With DFT-HSE06, we obtain for a W-for-Hf substitution complexed with an O self-interstitial in m-hafnium oxide (charge -1, spin 1/2, about C1 symmetry, nucleus: O with 3 Hf at 2.17 to 2.27 Å and 1 W at 2.25 Å, 2.25 Å from the atom with the most spin) an oxygen-17 hyperfine interaction tensor eigenvalue closest to zero of 0.47 MHz, an intermediate-magnitude principal value of the ¹⁷O hyperfine tensor of 2.20 MHz, an oxygen-17 hyperfine interaction tensor eigenvalue farthest from zero of -7.26 MHz and a core contribution to the ¹⁷O Fermi contact term of 0.83 MHz. With ωB97M-V//ωB97X-D3(BJ), we obtain for gaseous Si(OMe)3(dmp) (name: (3-dimethylaminopropyl)trimethoxysilane) a weight of N-centered 2p orbitals in the vertical-ionization hole orbital of 63 %, a weight of H-centered 1s orbitals in the vertical-ionization hole orbital of 19 %, a weight of C-centered 2p orbitals in the vertical-ionization hole orbital of 8 % and a hole-orbital RMS radius (vertical ionisation) of 1.7 angstrom. With harmonic transition-state theory on RPBE//rev-vdW-DF2, we obtain for the reaction (CH3)2NNH2* → N(CH3)2* + NH2* on Ir(111) precovered with 1.9 (MeCp) per nm² (A = 1.61 nm²) (remark: may be too fast, as any rise to the separated fragments isn't counted) a log10(kf/s⁻¹) at 200 °C of 6.1, a log10(kf/s⁻¹) at 300 °C of 7.1 and a log10(kf/s⁻¹) at 400 °C of 7.9. With DFT-PBEsol, we obtain for the band of the Si-H stretch of SiH bonded to three Si (4 modes per cell) beside the reacting site before the step GaCl3(g) → GaCl2* + Cl* (at two bonded surface atoms (bare Si and bare Si)) on otherwise H-covered Si(110) (1.3 nm² cell) an average length of the stretching bonds of 1.509 angstrom.